First-principles data

[PBE+D3(BJ)] MoTaS₄ (#164), rhenium dopant on a tantalum site (ReTa), 1 in 6: density of states within about 0.4 eV of the Fermi level = 0.252 states/eV per atom
[HSEsol] TiHfO₄ (#11), (0 1 0) face, 7.7 Å film: electron affinity = 3.15 eV
[PBE+D3(BJ)] Rb₂S₃ (#36), (1 0 0) face, 3.8 Å film: electron affinity = 2.39 eV
[DFT (PBE)] wurtzite AlN (P63mc), neutral H interstitial, 48-atom cell, N-rich (remark: doubtful: it includes the strain energy of another functional's geometry): formation energy = 2.76 eV
[MS2] Li₂Ca (#141), lanthanum dopant on a calcium site (LaCa), 1 in 8 (remark: doubtful: it includes the strain energy of another functional's geometry): substitution energy = 0.58 eV
[DFT (PBEsol)] SnSi₂Ge₃ (#156), antimony dopant on a germanium site (SbGe) (next to 3 Si and 1 Sn), 8.33% Sb: lattice constant a = 4.095 Å, lattice constant c = 9.976 Å, mean distance from the doped site to its 4 nearest neighbours = 2.686 Å, change in volume per atom = 2.083 %
[DFT (PBE)] PtTiSi (#216): lattice constant a = 5.896 Å
[DFT (PBE)] LiBiO3 (R-3c), (11-20) surface, 8.1 Å film (remark: doubtful: it includes the strain energy of another functional's geometry): surface energy = 1.13 J/m2
[DFT (PBEsol)] B2 CdCa (#221), (1 1 0) face, 8.0 Å film: mean distance to the nearest neighbour = 3.214 Å, distance between the film's outermost nuclei = 5.393 Å, shortest distance between two atoms = 3.161 Å
[rev-vdW-DF2] wurtzite InP, lead dopant on an indium site (PbIn), 1 in 18 (remark: doubtful: it includes the strain energy of another functional's geometry): substitution energy = 1.33 eV
[r2SCAN meta-GGA] Ta₂YLaO₈ (#5), neutral interstitial copper atom (Cuᵢ), 24-atom cell: net spin moment of the cell = 1 μB, largest spin moment on one atom = 0.064 μB
[DFT (PBEsol)] In₂Ba₃O₅F₂ (#139), titanium dopant on an indium site (TiIn), 1 in 4 (remark: doubtful): net spin moment of the cell = 0.124 μB, largest spin moment on one atom = 0.041 μB
[r2SCAN+SOC] LiPt2Sn (P63/mmc): density of states within about 0.2 eV of the Fermi level = 0.382 states/eV per atom
[r2SCAN+rVV10] ZrHf₃S₈ (#164), yttrium dopant on a hafnium site (YHf) (site 1 of 2), 1 in 9 (remark: doubtful): calculated widest gap near the Fermi level = 0.811 eV
[optB86b-vdW] NiCu₄La (#65): formation energy = -0.20 eV/atom [measured: NiCu4La (P6/mmm): formation enthalpy = -93.3 kJ/mol, or -0.161 eV/atom (298 K)]
[GW (G0W0@PBE)] Ta₂LiNaO₆ (#146): calculated band gap = 4.81 eV